First-principles data

HSE gives a S_{O} center in P2Te2O9 [Cc] (Wyckoff site 4a, x = 0.48, y = 0.11, z = 0.39) a (0/+2) defect level above the top of the valence band of 1.64 eV and a (0/+2) defect level below the bottom of the conduction band of 3.43 eV.
r²SCAN+rVV10 predicts that MoSeS [P63mc] has a layer strain upon isolation from the bulk of 0.0 %, a layer-to-layer distance in the crystal of 6.37 Å and a d_min (interlayer, atom to atom) of 3.66 Å.
HSE gives the S_{N}–N_{i} center in AlN (remark: the host may rearrange around S_N–N_i(-2)) a spin magnetic moment in the -2 charge state of 0 μB.
r²SCAN gives a self-trapped electron in Cs4Mg3H10 [Cmce] (remark: no self-trapped carrier was found) an energy gain of the trapped state over the delocalized state of 0.00 eV.
r²SCAN+rVV10 predicts that Bi2SnS4 [R-3m] has a formation enthalpy of -0.42 eV per atom.
r²SCAN with HSE06 band edges gives a Nb_{Mo} center in scheelite-type BaMoO4 [I41/a] a (+1/+2) defect level above the top of the valence band of 0.93 eV, a (+1/+2) defect level below the bottom of the conduction band of 4.66 eV, a (−1/0) defect level above the top of the valence band of 1.82 eV and a (−1/0) defect level below the bottom of the conduction band of 3.77 eV.
r²SCAN with HSE06 band edges predicts that interstitial F in Sr2TeF2 [I4/mmm] has a (−1/0) defect level above the top of the valence band of 0.75 eV and a (−1/0) defect level below the bottom of the conduction band of 2.37 eV.
r²SCAN+rVV10 with HSE06 band edges gives a Br_{S} center in Zn2P2S6 [C2/m] (Wyckoff position 8j (0.25, 0.33, 0.25)) (remark: further charges may be stable) a (−1/+1) defect level above the top of the valence band of 1.79 eV and a (−1/+1) defect level below the bottom of the conduction band of 1.39 eV.
r²SCAN+rVV10 with HSE06 band edges predicts that a Zn_{Cd} center in CdZnSe2 [R3m] (in the growth limit that most favours this defect) (remark: Its formation energy is below zero at every Fermi level, so either the crystal takes up this defect in bulk, or a competing phase that would limit it isn't listed) has a defect formation enthalpy with the Fermi energy at midgap of -0.11 eV.
r²SCAN predicts that a dilute Mg solute in Ti7TaC8 [Fm-3m] (remark: it replaces Ti; with a chemical potential of -1.97 eV for the replaced atom) has a ΔH_sol (elemental solute reference) of 2.01 eV.
r²SCAN with HSE06 band edges gives a Li_{Ca} center in Ca2NF [Fd-3m] (remark: further charges may be stable) an unpaired-spin count for q = 0 of 1 and an unpaired-spin count for q = -1 of 0.00.
HSE gives an O_{i} center in CaGe2O5 [Pbam] (remark: further charges may be stable) a (0/+1) defect level above the top of the valence band of 1.21 eV, a (0/+1) defect level below the bottom of the conduction band of 3.67 eV, a (−1/0) defect level above the top of the valence band of 3.06 eV, a (−1/0) defect level below the bottom of the conduction band of 1.82 eV, a (−2/−1) defect level above the top of the valence band of 3.07 eV and a (−2/−1) defect level below the bottom of the conduction band of 1.81 eV.